Calculated properties

Compound & Space group & Case & Functional & Surface energy σ [J/m²] \\
\hline
Nb6O & C2/m & (110) surface, ending in half a plane of O over Nb & DFT-r2SCAN & 2.41 \\
CrMoF$_{6}$ (chromium molybdenum fluoride) & R$\bar{3}$ & (01$\bar{1}$2) slab, top layer F, then 2 F & r2SCAN+U & 0.98 \\
MnCo3Al2 & P-3m1 & (10-11) surface, ending in half a plane of Mn2Al over 3 Co & DFT-r2SCAN & 2.78 \\
NaInS2 & R-3m & (01-12) surface, ending in S over NaIn & DFT-r2SCAN & 0.67 \\